At the DFT-r2SCAN level, an In atom (bonded to 5 O; 2.92 Å from the defect) at an O vacancy holding two H (charge +2; as one H on metal and a hydroxyl; the missing O was bonded to 1 In and 3 Zn; nearest metals In at 2.0 Å, Zn at 2.1 Å, Zn at 2.3 Å, Zn at 2.8 Å and Zn at 3.1 Å) in amorphous In-Ga-Zn oxide (In:Ga:Zn = 3:1:1) (remark: such values missed their lab check, which had only other elements; a learned potential made the glass) shows a ¹¹⁵In NMR quadrupolar coupling parameter C_Q of 233 MHz and an asymmetry parameter η of the electric field gradient tensor of 0.37.
At the DFT-r2SCAN level, a single Li impurity atom in low-density glassy SiO2 (charge +1, mean over cells' lowest sites) (remark: this method missed its lab check; the glass is a bond-switching model) shows a distance from Li to its nearest neighbor of 2.00 Å.
According to optB88-vdW//r²SCAN+rVV10, the reaction Si-H* + MoCl5 → Si-MoCl4* + HCl at a full inhibitor layer of butylphosphonic acid (bound by BuPO3H2 + H* → PC4H10O3* + H2; 5.1 per nm²), less one molecule per cell, on Si(100)-(2×1):H with one H per dimer atom (1.18 nm² cell) (remark: not checked against measurements; a higher saddle may lie on the way; an unconfirmed saddle) has a transition-state energy relative to the separated reactants of 2.27 eV, an activation barrier from the adsorbed state of 3.16 eV and an E_TS(inhibited) − E_TS(uninhibited), each at its best site of 2.33 eV.
At the LDA on rescaled PBEsol geometries level, the close-packed step edges (alternating A/B) on the (0001) face of Ru (space group P63/mmc) (unreconstructed, one layer high, from the vicinal (0 1 -1 12) surface with terraces 14.0 Å wide, mean of two alternating steps) (remark: the same calculation in r2SCAN+rVV10 missed its lab check; not converged with the slab's thickness or the k-mesh) shows a step formation energy E_step per unit cell along the step of 642 meV and a ledge energy per unit length of 240.2 meV/Å.
According to optB88-vdW//rev-vdW-DF2, C2H6* → 2 CH3* on Al-terminated Al3Ta(110) (remark: the same calculation in rev-vdW-DF2 missed its lab check) has an energy barrier for the surface reaction from the adsorbed initial state of 2.59 eV and an apparent activation energy relative to the gas-phase reactant of 2.33 eV.
At the DFT-r2SCAN level, A15 Nb3Ir (r2SCAN structure) shows a specific Sharvin conductance, (001) plane of 0.520 ×10¹⁵ S/m², a specific Sharvin conductance, (110) plane of 0.532 ×10¹⁵ S/m² and a specific Sharvin conductance, (111) plane of 0.553 ×10¹⁵ S/m².
According to PBE0-D3(BJ)//ωB97X-D3(BJ), gaseous RuCl3 (name: ruthenium trichloride) has an E_el(doublet) − E_el(quartet) of 0.48 eV and a ΔE_elec(sextet − quartet) of 0.31 eV.
According to rev-vdW-DF2//r²SCAN+rVV10, the reaction O-H* + MoCp2H2 → O-MoH2(C5H5)* + CpH (MoCp2H2 = bis(cyclopentadienyl)dihydridomolybdenum) on OH-terminated amorphous TiO2 (4.1 OH nm⁻²) (1.46 nm² cell) (remark: r2SCAN+rVV10 missed its lab check on barriers; a lower path may exist; one patch of a glass that a learned potential made) has an activation barrier from the adsorbed state of 1.36 eV and a transition-state energy relative to the separated reactants of 0.16 eV.